DFT-HSE06 predicts that Ru on Al's site in α-Al2O3 (R-3c) (charge +1, spin 1, about C1 symmetry, nucleus: Al with 6 O at 1.83 to 2.00 Å, 2.85 Å from the atom with the most spin) (remark: the isotropic part lacks core polarization) has an aluminum-27 A-tensor principal value closest to zero of 3.61 MHz, a ²⁷Al principal hyperfine constant A$_{ii}$ (middle in magnitude) of 3.69 MHz and a largest-magnitude principal component of A(²⁷Al) of 6.42 MHz.